crystal	symmetry	system	method	remark	result
gaseous SiH(OH)⁺	-	doublet, cation of: hydrido(hydroxo)silicon	ωB97X-D3(BJ)	-	distance from central Si to ligand H 1.501 angstrom; internuclear separation R(Si–O) 1.569 angstrom; ∠H–Si–O 112 deg
hexagonal Ru	P6_3/mmc	(0001) cleavage through a layer of interstitial H, 31.58 H per nm² or 2 per primitive cell of the plane, neutral cell, cut between atomic planes 2.13 Å apart	RPBE on rescaled r²SCAN geometries	-	segregation energy per H atom from the bulk to the relaxed fracture surface (negative for an embrittler) -0.89 eV; relaxed (W_sep − W_sep,pure)/W_sep,pure -92.0 %
model 2 of the SiO2/Si(110) interface	-	O atom (bonded to 2 Si at 1.60 to 1.62 Å with an angle of 138°; 4.1 Å into the amorphous SiO2 from the interface) in a stack	r²SCAN ΔSCF on HSE06 geometries	atoms' shifts narrowly missed their lab check; one small model of the interface	O 1s chemical shift from the average binding energy in the bulk-like region of the amorphous SiO2 -0.12 eV
CH2NH* → CH2* + NH* on Si-terminated NbSi2(10-12)	-	-	harmonic transition-state theory on RPBE//rev-vdW-DF2	the surface itself rearranges	log10 kf(200 °C) in s⁻¹ 3.0; log10 kf(300 °C) in s⁻¹ 4.8; log10 kf(400 °C) in s⁻¹ 6.1; common logarithm of the rate constant of the back reaction in s⁻¹ per site, at 300 °C and unit coverages -4.2; log10 of the reactive sticking coefficient at 300 °C -3.8